According to HISS, a P vacancy near the interface of Al2O3 on In-terminated InP(001) (2.0 Å into the InP from interface 1, the upper cation-terminated (001) face of InP against Al2O3, at a site bonded to 4 In) (remark: one site in one model; one charge is only metastable; includes a wider rearrangement of the stack; the same calculation in HSE06 missed its lab check) has a (+2/+1) charge transition level above the VBM of InP of -0.46 eV.